We ran phonons at Γ and the response to a field (r2SCAN) on BaSn7S8 (Cm, no. 8) (temperature: 600, bands: hse06, carriers: holes, doping: 19) and found that its relative permittivity ε_r (static, AMSET input) is 21.6 and its effective energy of the polar optical phonons is 26 meV.

When (NO)(AsF6) (Pa-3, no. 205) is calculated with r2SCAN+rVV10, the formation energy per atom is -1.80 eV per atom.